Simulation summary

A surface Hf atom (bonded to 6 O, and to N of the adsorbate; 1.5 Å below the adsorbate-free surface's top heavy atom; one of 2 alike) beside intact adsorbed Al(NMe2)3 on hydroxylated m-HfO₂(-111) with terminal and bridging OH coverages of 2.3 and 2.3 nm⁻² (coverage 0.76 × 10¹⁴ cm⁻²) was studied in r²SCAN on r²SCAN+rVV10 geometries (remark: less sure, as electrons probably drifted into a level that the hole pulls down), where its Bader charge on Hf in the core-hole state, including the charge of the hole equals 2.75 e.